According to r²SCAN+D3(BJ), trigonal W₄S₃Se₅ in P3m1 (ε_biax = +2.4% in the (0001) plane, all other strains zero) has a softest optical mode frequency at q = 0 (negative if unstable) of 14.56 1/cm.
According to PET-OMAD-S (machine-learned potential), rhombohedral Be₃Cd₂Zn₂S₇ in R3m has a softest optical mode frequency at q = 0 (negative if unstable) of 30.75 1/cm, an average lattice thermal conductivity at room temperature of 9.924 W/(m K), a phonon thermal conductivity perpendicular to the c-axis at room temperature of 11.43 W/(m K), a c-axis lattice thermal conductivity at room temperature of 6.907 W/(m K) and an orientation-averaged phonon thermal conductivity at room temperature for isotopically pure material of 10.33 W/(m K).
According to GFN1-xTB (tight binding), trigonal Sn₃Ge₈Pb in P3m1 (ε_biax = -2.25% in the (112̄0) plane, all other strains zero) has a softest optical mode frequency at q = 0 (negative if unstable) of 16.51 1/cm.
At the r2SCAN level, BeZn4S4Te in R3m shows a softest optical mode frequency at q = 0 (negative if unstable) of 39.02 1/cm.
According to HSE06, tetragonal W₂TaMo₃ in P4mm has a softest optical mode frequency at q = 0 (negative if unstable) of 91.31 1/cm.
At the rev-vdW-DF2 level, orthorhombic boron nitride in Fmm2 (at 0.5 GPa) shows a softest optical mode frequency at q = 0 (negative if unstable) of 741.6 1/cm.
According to PBEsol, tetragonal MoRuAu in I4mm has a softest optical mode frequency at q = 0 (negative if unstable) of 113.5 1/cm.
At the r2SCAN level, tetragonal La₄SnSe₃ in I4/mmm (under uniaxial strain of +1.6% in the [100] direction, other dimensions fixed) shows a softest optical mode frequency at q = 0 (negative if unstable) of 66.71 1/cm.
According to PET-OMat-S (machine-learned potential), Ni3In in I4/mmm has a softest optical mode frequency at q = 0 (negative if unstable) of 145.4 1/cm.
At the HSE06 level, rhombohedral HfGeS₂ in R3̄m shows a softest optical mode frequency at q = 0 (negative if unstable) of 45.95 1/cm.
According to AM05, antiperovskite Sr₃SnO in Pm3̄m (-0.8% [001] uniaxial strain) has a softest optical mode frequency at q = 0 (negative if unstable) of 83.52 1/cm.
According to PET-MAD-S 1.6 (machine-learned potential), tetragonal TaAg₂Cu₃ in P4mm (at 16 GPa) has a softest optical mode frequency at q = 0 (negative if unstable) of 92.93 1/cm.
At the r2SCAN level, orthorhombic Mo₂Sn₃Si in Fmm2 shows a softest optical mode frequency at q = 0 (negative if unstable) of 109.6 1/cm.
At the PBEsol level, hexagonal RbIn₂TlSe₄ in P6̄m2 (under biaxial strain of +2% in the (101̄0) plane) shows a softest optical mode frequency at q = 0 (negative if unstable) of 30.39 1/cm.
According to r2SCAN, Ge5Si3 in Pm (+2.4% biaxial strain in the (001) plane) has a softest optical mode frequency at q = 0 (negative if unstable) of 71.31 1/cm.
At the HSE12 level, cubic Mo₃Ir in Pm3̄n (-2% [111] uniaxial strain) shows a softest optical mode frequency at q = 0 (negative if unstable) of 66.65 1/cm.
At the PET-OMat-S (machine-learned potential) level, trigonal AgNaCu₂Se₂ in P3̄m1 shows a softest optical mode frequency at q = 0 (negative if unstable) of 44.29 1/cm.
According to HSE06, 2H-cuprous aluminate in P6₃/mmc has a softest optical mode frequency at q = 0 (negative if unstable) of 71.29 1/cm.
According to HSEsol+SOC, tetragonal V₂Al in I4/mmm has a softest optical mode frequency at q = 0 (negative if unstable) of 289.6 1/cm.
At the PBEsol level, NbTa2 in Fd-3m shows a softest optical mode frequency at q = 0 (negative if unstable) of 81.29 1/cm, a total EPC strength λ of 0.630 and an electron mean free path (EMFP) at room temperature of 2.096 nm.
At the PBEsol level, Fr2MoAgBr6 in Fm-3m shows a softest optical mode frequency at q = 0 (negative if unstable) of 28.93 1/cm.
At the r2SCAN level, rhombohedral Ba₃PtAu₂Sb₃ in R32 shows a softest optical mode frequency at q = 0 (negative if unstable) of 45.80 1/cm.
At the PBEsol level, YSc3GaN5 in R3m shows a softest optical mode frequency at q = 0 (negative if unstable) of 90.31 1/cm.
According to r2SCAN, rhombohedral NaAl₂BiO₆ in R3 has a softest optical mode frequency at q = 0 (negative if unstable) of 174.7 1/cm.
At the r²SCAN+D3(BJ) level, ZrCl4 in I-42m (at 8 GPa) shows a softest optical mode frequency at q = 0 (negative if unstable) of 82.45 1/cm.
At the PBEsol level, orthorhombic MgZn₃F₈ in Immm shows a softest optical mode frequency at q = 0 (negative if unstable) of 68.37 1/cm, an ε∞ (isotropic average) of 2.449 and a static refractive index n(0) averaged over directions of 1.565.
According to HSE06, tetragonal AcAgOS in P4/nmm (fixed AcAgOSe cell) has a softest optical mode frequency at q = 0 (negative if unstable) of 26.20 1/cm.
According to HSE06, Ir5Pt in Cmmm has a softest optical mode frequency at q = 0 (negative if unstable) of 115.6 1/cm.
At the r2SCAN level, orthorhombic InGa₄As₅ in Imm2 shows a softest optical mode frequency at q = 0 (negative if unstable) of 55.41 1/cm, an average lattice thermal conductivity at room temperature of 21.11 W/(m K) and an orientation-averaged phonon thermal conductivity at room temperature for isotopically pure material of 21.33 W/(m K).
According to r²SCAN+D3(BJ), Hf2TiSe3Te3 in P3m1 (+4.5% uniaxial strain along [11-20], other dimensions held) has a softest optical mode frequency at q = 0 (negative if unstable) of 15.42 1/cm.
According to PET-MAD-S 1.6+D3(BJ) (machine-learned potential), triclinic PSe₂S₃F in P1 has a softest optical mode frequency at q = 0 (negative if unstable) of 22.49 1/cm.
According to PET-MAD-S 1.6 (machine-learned potential), YRh2NiB in P4/mmm (+2% uniaxial strain along [100]) has a softest optical mode frequency at q = 0 (negative if unstable) of 52.93 1/cm.